Simulation summary

compound & case & functional & remark & result \\
\hline
Mo(110)-(2×1) with 0.5 ML of O in threefold hollow sites & Cl atom (bonded to Ta; Cl-Ta 2.30 Å) of intact adsorbed TaCl5, adsorbate coverage of 0.89 per nm² & r2SCAN ΔSCF on r2SCAN+rVV10 geometries & its lab check passed, but had no case like this; at best metastable, as a reacted form is lower; a charge-transfer final state, so the main line may lie higher & Cl 2p3/2 core-level binding energy (CLBE, Fermi-level reference, aligned to one measured peak) 198.74 eV \\
hydroxylated wurtzite ZnO(0001) (5.6 bridging OH/nm²) & Cl atom (in AlCl2; bonded to Al) of the adsorbed product of the step O-H* + AlCl3 → O-AlCl2* + HCl, adsorbate coverage of 0.92 per nm² & HSE06 ΔSCF on r2SCAN+rVV10 geometries & its lab check passed, but had no case like this; the slab has an unscreened polarization field; the slab's own field lowers the top's lines by roughly 0.2 eV against the substrate's; the product may have lower forms & Cl 2p3/2 binding energy (referenced to the vacuum level of the adsorbate-free surface, calibrated to one measured line) 202.45 eV \\